We ran r²SCAN+rVV10 on ErAgTe2 (P-421m) and found that its lattice thermal conductivity along a at 300 K by the Boltzmann equation in r2SCAN is 1.26 W/(m K), its lattice thermal conductivity along b at 300 K by the Boltzmann equation in r2SCAN is 1.26 W/(m K), its lattice thermal conductivity along c at 300 K by the Boltzmann equation in r2SCAN is 1.20 W/(m K), its free path beyond which half of the heat is carried at 300 K by the Boltzmann equation in r2SCAN is 32.6 nm, its mean lattice thermal conductivity with one isotope of each element at 300 K by the Boltzmann equation in r2SCAN is 1.24 W/(m K) and its share of the heat-carrying phonons' scattering that is by four-phonon collisions at 300 K by the Boltzmann equation in r2SCAN is 12.0 %.
We ran r2SCAN on Cu3AsSe2S2 (C2) (remark: without scattering by electrons) and found that its lattice thermal conductivity along a at 300 K by the Boltzmann equation in r2SCAN is 3.55 W/(m K), its lattice thermal conductivity along b at 300 K by the Boltzmann equation in r2SCAN is 3.59 W/(m K), its lattice thermal conductivity along c at 300 K by the Boltzmann equation in r2SCAN is 3.78 W/(m K), its mean lattice thermal conductivity with one isotope of each element at 300 K by the Boltzmann equation in r2SCAN is 3.63 W/(m K) and its lattice thermal conductivity in its best direction at 300 K by the Boltzmann equation in r2SCAN is 3.78 W/(m K).
We ran r2SCAN on tetragonal AlHg2AgTe4 (I-42m) and found that its lattice thermal conductivity along a at 300 K by the Boltzmann equation in r2SCAN is 0.71 W/(m K), its lattice thermal conductivity along b at 300 K by the Boltzmann equation in r2SCAN is 0.71 W/(m K), its lattice thermal conductivity along c at 300 K by the Boltzmann equation in r2SCAN is 0.63 W/(m K), its free path beyond which half of the heat is carried at 300 K by the Boltzmann equation in r2SCAN is 64.4 nm, its mean lattice thermal conductivity with one isotope of each element at 300 K by the Boltzmann equation in r2SCAN is 0.68 W/(m K) and its share of the heat-carrying phonons' scattering that is by four-phonon collisions at 300 K by the Boltzmann equation in r2SCAN is 37.0 %.
We ran r2SCAN on orthorhombic GaMgF5 (C222_1) and found that its lattice thermal conductivity along a at 300 K by the Boltzmann equation in r2SCAN is 5.63 W/(m K), its lattice thermal conductivity along b at 300 K by the Boltzmann equation in r2SCAN is 5.26 W/(m K), its lattice thermal conductivity along c at 300 K by the Boltzmann equation in r2SCAN is 6.96 W/(m K), its free path beyond which half of the heat is carried at 300 K by the Boltzmann equation in r2SCAN is 37.4 nm, its mean lattice thermal conductivity with one isotope of each element at 300 K by the Boltzmann equation in r2SCAN is 5.97 W/(m K) and its share of the heat-carrying phonons' scattering that is by four-phonon collisions at 300 K by the Boltzmann equation in r2SCAN is 5.7 %.
When triclinic TcMo2Se4 (P-1) is calculated with r²SCAN+rVV10 (remark: without scattering by electrons; metallic, and in good metals electrons carry most of the heat; the lattice part leaves out scattering by electrons, so may be too high), the lattice thermal conductivity along a at 300 K by the Boltzmann equation in r2SCAN is 7.49 W/(m K), the lattice thermal conductivity along b at 300 K by the Boltzmann equation in r2SCAN is 6.85 W/(m K), the lattice thermal conductivity along c at 300 K by the Boltzmann equation in r2SCAN is 6.74 W/(m K), the mean lattice thermal conductivity with one isotope of each element at 300 K by the Boltzmann equation in r2SCAN is 7.11 W/(m K) and the lattice thermal conductivity in its best direction at 300 K by the Boltzmann equation in r2SCAN is 7.74 W/(m K).
When double perovskite WMgBa2O6 is calculated with r2SCAN, the lattice thermal conductivity along a at 300 K by the Boltzmann equation in r2SCAN is 7.60 W/(m K), the lattice thermal conductivity along b at 300 K by the Boltzmann equation in r2SCAN is 7.60 W/(m K), the lattice thermal conductivity along c at 300 K by the Boltzmann equation in r2SCAN is 7.60 W/(m K), the free path beyond which half of the heat is carried at 300 K by the Boltzmann equation in r2SCAN is 37.9 nm, the mean lattice thermal conductivity with one isotope of each element at 300 K by the Boltzmann equation in r2SCAN is 7.68 W/(m K) and the share of the heat-carrying phonons' scattering that is by four-phonon collisions at 300 K by the Boltzmann equation in r2SCAN is 6.4 %.
When Cd4Te2SeS (I-42m) is calculated with r²SCAN+rVV10, the lattice thermal conductivity along a at 300 K by the Boltzmann equation in r2SCAN is 3.49 W/(m K), the lattice thermal conductivity along b at 300 K by the Boltzmann equation in r2SCAN is 3.49 W/(m K), the lattice thermal conductivity along c at 300 K by the Boltzmann equation in r2SCAN is 2.93 W/(m K), the free path beyond which half of the heat is carried at 300 K by the Boltzmann equation in r2SCAN is 94.1 nm, the mean lattice thermal conductivity with one isotope of each element at 300 K by the Boltzmann equation in r2SCAN is 3.33 W/(m K) and the share of the heat-carrying phonons' scattering that is by four-phonon collisions at 300 K by the Boltzmann equation in r2SCAN is 28.7 %.
When rhombohedral ordered ZnTe0.5S0.5 (R3m) is calculated with r²SCAN+rVV10, the lattice thermal conductivity along a at 300 K by the Boltzmann equation in r2SCAN is 10.82 W/(m K), the lattice thermal conductivity along b at 300 K by the Boltzmann equation in r2SCAN is 10.82 W/(m K), the lattice thermal conductivity along c at 300 K by the Boltzmann equation in r2SCAN is 9.54 W/(m K), the free path beyond which half of the heat is carried at 300 K by the Boltzmann equation in r2SCAN is 99.6 nm, the mean lattice thermal conductivity with one isotope of each element at 300 K by the Boltzmann equation in r2SCAN is 10.84 W/(m K) and the share of the heat-carrying phonons' scattering that is by four-phonon collisions at 300 K by the Boltzmann equation in r2SCAN is 16.0 %.
When HoN (Fm-3m) is calculated with r2SCAN, the lattice thermal conductivity along a at 300 K by the Boltzmann equation in r2SCAN is 21.40 W/(m K), the lattice thermal conductivity along b at 300 K by the Boltzmann equation in r2SCAN is 21.40 W/(m K), the lattice thermal conductivity along c at 300 K by the Boltzmann equation in r2SCAN is 21.40 W/(m K), the free path beyond which half of the heat is carried at 300 K by the Boltzmann equation in r2SCAN is 27.5 nm, the mean lattice thermal conductivity with one isotope of each element at 300 K by the Boltzmann equation in r2SCAN is 21.40 W/(m K) and the share of the heat-carrying phonons' scattering that is by four-phonon collisions at 300 K by the Boltzmann equation in r2SCAN is 13.0 %.
When cubic ZrBa6O8 (Fm-3m) is calculated with r2SCAN, the lattice thermal conductivity along a at 300 K by the Boltzmann equation in r2SCAN is 1.80 W/(m K), the lattice thermal conductivity along b at 300 K by the Boltzmann equation in r2SCAN is 1.80 W/(m K), the lattice thermal conductivity along c at 300 K by the Boltzmann equation in r2SCAN is 1.80 W/(m K), the free path beyond which half of the heat is carried at 300 K by the Boltzmann equation in r2SCAN is 9.1 nm, the mean lattice thermal conductivity with one isotope of each element at 300 K by the Boltzmann equation in r2SCAN is 1.81 W/(m K) and the share of the heat-carrying phonons' scattering that is by four-phonon collisions at 300 K by the Boltzmann equation in r2SCAN is 12.6 %.
When Ag2BeSnTe4 (I-42m) is calculated with r2SCAN (remark: without scattering by electrons), the lattice thermal conductivity along a at 300 K by the Boltzmann equation in r2SCAN is 2.38 W/(m K), the lattice thermal conductivity along b at 300 K by the Boltzmann equation in r2SCAN is 2.38 W/(m K), the lattice thermal conductivity along c at 300 K by the Boltzmann equation in r2SCAN is 1.73 W/(m K), the mean lattice thermal conductivity with one isotope of each element at 300 K by the Boltzmann equation in r2SCAN is 2.18 W/(m K) and the lattice thermal conductivity in its best direction at 300 K by the Boltzmann equation in r2SCAN is 2.38 W/(m K).
When Lu3Sb5O12 (I-43m) is calculated with r2SCAN, the lattice thermal conductivity along a at 300 K by the Boltzmann equation in r2SCAN is 1.25 W/(m K), the lattice thermal conductivity along b at 300 K by the Boltzmann equation in r2SCAN is 1.25 W/(m K), the lattice thermal conductivity along c at 300 K by the Boltzmann equation in r2SCAN is 1.25 W/(m K), the free path beyond which half of the heat is carried at 300 K by the Boltzmann equation in r2SCAN is 21.9 nm, the mean lattice thermal conductivity with one isotope of each element at 300 K by the Boltzmann equation in r2SCAN is 1.28 W/(m K) and the share of the heat-carrying phonons' scattering that is by four-phonon collisions at 300 K by the Boltzmann equation in r2SCAN is 12.2 %.
When Ti3Sn7O20 (Cmmm) is calculated with r2SCAN, the lattice thermal conductivity along a at 300 K by the Boltzmann equation in r2SCAN is 15.37 W/(m K), the lattice thermal conductivity along b at 300 K by the Boltzmann equation in r2SCAN is 14.57 W/(m K), the lattice thermal conductivity along c at 300 K by the Boltzmann equation in r2SCAN is 18.60 W/(m K), the free path beyond which half of the heat is carried at 300 K by the Boltzmann equation in r2SCAN is 58.1 nm, the mean lattice thermal conductivity with one isotope of each element at 300 K by the Boltzmann equation in r2SCAN is 16.55 W/(m K) and the share of the heat-carrying phonons' scattering that is by four-phonon collisions at 300 K by the Boltzmann equation in r2SCAN is 4.1 %.
We ran r²SCAN+rVV10 on trigonal InSiSe3 (P-31m) and found that its lattice thermal conductivity along a at 300 K by the Boltzmann equation in r2SCAN is 4.24 W/(m K), its lattice thermal conductivity along b at 300 K by the Boltzmann equation in r2SCAN is 4.24 W/(m K), its lattice thermal conductivity along c at 300 K by the Boltzmann equation in r2SCAN is 1.51 W/(m K), its free path beyond which half of the heat is carried at 300 K by the Boltzmann equation in r2SCAN is 54.5 nm, its mean lattice thermal conductivity with one isotope of each element at 300 K by the Boltzmann equation in r2SCAN is 3.37 W/(m K) and its share of the heat-carrying phonons' scattering that is by four-phonon collisions at 300 K by the Boltzmann equation in r2SCAN is 5.7 %.
We ran r2SCAN on Zr3AuS (Cmcm) (remark: without scattering by electrons; metallic, and in good metals electrons carry most of the heat; the lattice part leaves out scattering by electrons, so may be too high) and found that its lattice thermal conductivity along a at 300 K by the Boltzmann equation in r2SCAN is 2.94 W/(m K), its lattice thermal conductivity along b at 300 K by the Boltzmann equation in r2SCAN is 1.92 W/(m K), its lattice thermal conductivity along c at 300 K by the Boltzmann equation in r2SCAN is 3.55 W/(m K), its mean lattice thermal conductivity with one isotope of each element at 300 K by the Boltzmann equation in r2SCAN is 2.96 W/(m K) and its lattice thermal conductivity in its best direction at 300 K by the Boltzmann equation in r2SCAN is 3.55 W/(m K).
When tetragonal MgSrCl4 (I4_1/a) is calculated with r2SCAN, the lattice thermal conductivity along a at 300 K by the Boltzmann equation in r2SCAN is 1.25 W/(m K), the lattice thermal conductivity along b at 300 K by the Boltzmann equation in r2SCAN is 1.25 W/(m K), the lattice thermal conductivity along c at 300 K by the Boltzmann equation in r2SCAN is 1.12 W/(m K), the free path beyond which half of the heat is carried at 300 K by the Boltzmann equation in r2SCAN is 10.3 nm, the mean lattice thermal conductivity with one isotope of each element at 300 K by the Boltzmann equation in r2SCAN is 1.22 W/(m K) and the share of the heat-carrying phonons' scattering that is by four-phonon collisions at 300 K by the Boltzmann equation in r2SCAN is 12.5 %.
We ran r2SCAN on tetragonal SnBe2SiP4 (I-4) and found that its lattice thermal conductivity along a at 300 K by the Boltzmann equation in r2SCAN is 46.24 W/(m K), its lattice thermal conductivity along b at 300 K by the Boltzmann equation in r2SCAN is 46.24 W/(m K), its lattice thermal conductivity along c at 300 K by the Boltzmann equation in r2SCAN is 36.88 W/(m K), its free path beyond which half of the heat is carried at 300 K by the Boltzmann equation in r2SCAN is 511.4 nm, its mean lattice thermal conductivity with one isotope of each element at 300 K by the Boltzmann equation in r2SCAN is 47.48 W/(m K) and its share of the heat-carrying phonons' scattering that is by four-phonon collisions at 300 K by the Boltzmann equation in r2SCAN is 4.7 %.
We ran r²SCAN+rVV10 on monoclinic GaZnAgPo3 (Cm) (remark: without scattering by electrons; metallic, and in good metals electrons carry most of the heat; the lattice part leaves out scattering by electrons, so may be too high) and found that its lattice thermal conductivity along a at 300 K by the Boltzmann equation in r2SCAN is 0.81 W/(m K), its lattice thermal conductivity along b at 300 K by the Boltzmann equation in r2SCAN is 1.14 W/(m K), its lattice thermal conductivity along c at 300 K by the Boltzmann equation in r2SCAN is 0.85 W/(m K), its mean lattice thermal conductivity with one isotope of each element at 300 K by the Boltzmann equation in r2SCAN is 0.94 W/(m K) and its lattice thermal conductivity in its best direction at 300 K by the Boltzmann equation in r2SCAN is 1.14 W/(m K).
When La3N2Se (P-3m1) is calculated with r2SCAN (remark: without scattering by electrons; metallic, and in good metals electrons carry most of the heat; the lattice part leaves out scattering by electrons, so may be too high), the lattice thermal conductivity along a at 300 K by the Boltzmann equation in r2SCAN is 4.84 W/(m K), the lattice thermal conductivity along b at 300 K by the Boltzmann equation in r2SCAN is 4.84 W/(m K), the lattice thermal conductivity along c at 300 K by the Boltzmann equation in r2SCAN is 5.42 W/(m K), the mean lattice thermal conductivity with one isotope of each element at 300 K by the Boltzmann equation in r2SCAN is 5.06 W/(m K) and the lattice thermal conductivity in its best direction at 300 K by the Boltzmann equation in r2SCAN is 5.42 W/(m K).
We ran r2SCAN on tetragonal VNdO4 and found that its lattice thermal conductivity along a at 300 K by the Boltzmann equation in r2SCAN is 8.33 W/(m K), its lattice thermal conductivity along b at 300 K by the Boltzmann equation in r2SCAN is 8.33 W/(m K), its lattice thermal conductivity along c at 300 K by the Boltzmann equation in r2SCAN is 11.03 W/(m K), its free path beyond which half of the heat is carried at 300 K by the Boltzmann equation in r2SCAN is 45.7 nm, its mean lattice thermal conductivity with one isotope of each element at 300 K by the Boltzmann equation in r2SCAN is 9.30 W/(m K) and its share of the heat-carrying phonons' scattering that is by four-phonon collisions at 300 K by the Boltzmann equation in r2SCAN is 7.0 %.
When rhombohedral SnP2S6 (R3) is calculated with r²SCAN+rVV10, the lattice thermal conductivity along a at 300 K by the Boltzmann equation in r2SCAN is 7.57 W/(m K), the lattice thermal conductivity along b at 300 K by the Boltzmann equation in r2SCAN is 7.57 W/(m K), the lattice thermal conductivity along c at 300 K by the Boltzmann equation in r2SCAN is 1.51 W/(m K), the free path beyond which half of the heat is carried at 300 K by the Boltzmann equation in r2SCAN is 76.4 nm, the mean lattice thermal conductivity with one isotope of each element at 300 K by the Boltzmann equation in r2SCAN is 5.62 W/(m K) and the share of the heat-carrying phonons' scattering that is by four-phonon collisions at 300 K by the Boltzmann equation in r2SCAN is 6.6 %.
When Mn2In2O7 (Fd-3m) is calculated with r2SCAN (remark: without scattering by spins), the lattice thermal conductivity along a at 300 K by the Boltzmann equation in r2SCAN is 3.14 W/(m K), the lattice thermal conductivity along b at 300 K by the Boltzmann equation in r2SCAN is 3.14 W/(m K), the lattice thermal conductivity along c at 300 K by the Boltzmann equation in r2SCAN is 3.14 W/(m K), the mean lattice thermal conductivity with one isotope of each element at 300 K by the Boltzmann equation in r2SCAN is 3.15 W/(m K) and the lattice thermal conductivity in its best direction at 300 K by the Boltzmann equation in r2SCAN is 3.14 W/(m K).
When half-Heusler TiPtGe (F-43m) is calculated with r²SCAN+rVV10, the lattice thermal conductivity along a at 300 K by the Boltzmann equation in r2SCAN is 28.87 W/(m K), the lattice thermal conductivity along b at 300 K by the Boltzmann equation in r2SCAN is 28.87 W/(m K), the lattice thermal conductivity along c at 300 K by the Boltzmann equation in r2SCAN is 28.87 W/(m K), the free path beyond which half of the heat is carried at 300 K by the Boltzmann equation in r2SCAN is 182.0 nm, the mean lattice thermal conductivity with one isotope of each element at 300 K by the Boltzmann equation in r2SCAN is 29.84 W/(m K) and the share of the heat-carrying phonons' scattering that is by four-phonon collisions at 300 K by the Boltzmann equation in r2SCAN is 2.9 %.
We ran r2SCAN on monoclinic Sn3Zn3Cu6Se4S8 (Cm) and found that its lattice thermal conductivity along a at 300 K by the Boltzmann equation in r2SCAN is 7.68 W/(m K), its lattice thermal conductivity along b at 300 K by the Boltzmann equation in r2SCAN is 6.74 W/(m K), its lattice thermal conductivity along c at 300 K by the Boltzmann equation in r2SCAN is 6.04 W/(m K), its free path beyond which half of the heat is carried at 300 K by the Boltzmann equation in r2SCAN is 232.8 nm, its mean lattice thermal conductivity with one isotope of each element at 300 K by the Boltzmann equation in r2SCAN is 6.86 W/(m K) and its share of the heat-carrying phonons' scattering that is by four-phonon collisions in r2SCAN at 300 K is 16.6 %.
When open-framework Si (Si24) is calculated with r2SCAN, the lattice thermal conductivity along a at 300 K by the Boltzmann equation in r2SCAN is 93.03 W/(m K), the lattice thermal conductivity along b at 300 K by the Boltzmann equation in r2SCAN is 66.43 W/(m K), the lattice thermal conductivity along c at 300 K by the Boltzmann equation in r2SCAN is 35.55 W/(m K), the free path beyond which half of the heat is carried at 300 K by the Boltzmann equation in r2SCAN is 307.9 nm, the mean lattice thermal conductivity with one isotope of each element at 300 K by the Boltzmann equation in r2SCAN is 67.75 W/(m K) and the share of the heat-carrying phonons' scattering that is by four-phonon collisions at 300 K by the Boltzmann equation in r2SCAN is 6.3 %. In the lab, Si (Fd-3m) shows a thermal conductivity of 145 W/(m K). In the lab, Si (diamond, Fd-3m) shows a thermal conductivity of 1.48 W/(cm K) (300 K).
When orthorhombic ordered Mg0.75Cd0.25O (Pmn2_1) is calculated with r2SCAN, the lattice thermal conductivity along a at 300 K by the Boltzmann equation in r2SCAN is 20.72 W/(m K), the lattice thermal conductivity along b at 300 K by the Boltzmann equation in r2SCAN is 18.24 W/(m K), the lattice thermal conductivity along c at 300 K by the Boltzmann equation in r2SCAN is 25.23 W/(m K), the free path beyond which half of the heat is carried at 300 K by the Boltzmann equation in r2SCAN is 195.2 nm, the mean lattice thermal conductivity with one isotope of each element at 300 K by the Boltzmann equation in r2SCAN is 22.27 W/(m K) and the share of the heat-carrying phonons' scattering that is by four-phonon collisions at 300 K by the Boltzmann equation in r2SCAN is 5.6 %.
When I-WCu2Se4 is calculated with r²SCAN+rVV10, the lattice thermal conductivity along a at 300 K by the Boltzmann equation in r2SCAN is 6.25 W/(m K), the lattice thermal conductivity along b at 300 K by the Boltzmann equation in r2SCAN is 6.25 W/(m K), the lattice thermal conductivity along c at 300 K by the Boltzmann equation in r2SCAN is 1.32 W/(m K), the free path beyond which half of the heat is carried at 300 K by the Boltzmann equation in r2SCAN is 49.8 nm, the mean lattice thermal conductivity with one isotope of each element at 300 K by the Boltzmann equation in r2SCAN is 4.69 W/(m K) and the share of the heat-carrying phonons' scattering that is by four-phonon collisions at 300 K by the Boltzmann equation in r2SCAN is 11.4 %.
When hexagonal K2Te2 (P6_3/mmc) is calculated with r2SCAN, the lattice thermal conductivity along a at 300 K by the Boltzmann equation in r2SCAN is 0.64 W/(m K), the lattice thermal conductivity along b at 300 K by the Boltzmann equation in r2SCAN is 0.64 W/(m K), the lattice thermal conductivity along c at 300 K by the Boltzmann equation in r2SCAN is 0.40 W/(m K), the free path beyond which half of the heat is carried at 300 K by the Boltzmann equation in r2SCAN is 8.2 nm, the mean lattice thermal conductivity with one isotope of each element at 300 K by the Boltzmann equation in r2SCAN is 0.56 W/(m K) and the share of the heat-carrying phonons' scattering that is by four-phonon collisions at 300 K by the Boltzmann equation in r2SCAN is 14.6 %.
When orthorhombic Li2SiO3 (Cmc2_1) is calculated with r2SCAN, the lattice thermal conductivity along a at 300 K by the Boltzmann equation in r2SCAN is 10.99 W/(m K), the lattice thermal conductivity along b at 300 K by the Boltzmann equation in r2SCAN is 12.74 W/(m K), the lattice thermal conductivity along c at 300 K by the Boltzmann equation in r2SCAN is 16.34 W/(m K), the free path beyond which half of the heat is carried at 300 K by the Boltzmann equation in r2SCAN is 46.8 nm, the mean lattice thermal conductivity with one isotope of each element at 300 K by the Boltzmann equation in r2SCAN is 13.54 W/(m K) and the share of the heat-carrying phonons' scattering that is by four-phonon collisions at 300 K by the Boltzmann equation in r2SCAN is 6.2 %.
When HgZnSeS (R3m) is calculated with r²SCAN+rVV10, the lattice thermal conductivity along a at 300 K by the Boltzmann equation in r2SCAN is 2.06 W/(m K), the lattice thermal conductivity along b at 300 K by the Boltzmann equation in r2SCAN is 2.06 W/(m K), the lattice thermal conductivity along c at 300 K by the Boltzmann equation in r2SCAN is 0.98 W/(m K), the free path beyond which half of the heat is carried at 300 K by the Boltzmann equation in r2SCAN is 11.1 nm, the mean lattice thermal conductivity with one isotope of each element at 300 K by the Boltzmann equation in r2SCAN is 1.73 W/(m K) and the share of the heat-carrying phonons' scattering that is by four-phonon collisions at 300 K by the Boltzmann equation in r2SCAN is 35.8 %.
We ran r2SCAN on tetragonal AgLaCa2F8 (I4/mmm) and found that its lattice thermal conductivity along a at 300 K by the Boltzmann equation in r2SCAN is 2.90 W/(m K), its lattice thermal conductivity along b at 300 K by the Boltzmann equation in r2SCAN is 2.90 W/(m K), its lattice thermal conductivity along c at 300 K by the Boltzmann equation in r2SCAN is 2.72 W/(m K), its free path beyond which half of the heat is carried at 300 K by the Boltzmann equation in r2SCAN is 17.6 nm, its mean lattice thermal conductivity with one isotope of each element at 300 K by the Boltzmann equation in r2SCAN is 2.84 W/(m K) and its share of the heat-carrying phonons' scattering that is by four-phonon collisions at 300 K by the Boltzmann equation in r2SCAN is 10.7 %.
We ran r2SCAN on antifluorite Na2O and found that its lattice thermal conductivity along a at 300 K by the Boltzmann equation in r2SCAN is 9.96 W/(m K), its lattice thermal conductivity along b at 300 K by the Boltzmann equation in r2SCAN is 9.96 W/(m K), its lattice thermal conductivity along c at 300 K by the Boltzmann equation in r2SCAN is 9.96 W/(m K), its free path beyond which half of the heat is carried at 300 K by the Boltzmann equation in r2SCAN is 18.1 nm, its mean lattice thermal conductivity with one isotope of each element at 300 K by the Boltzmann equation in r2SCAN is 9.97 W/(m K) and its share of the heat-carrying phonons' scattering that is by four-phonon collisions at 300 K by the Boltzmann equation in r2SCAN is 12.0 %.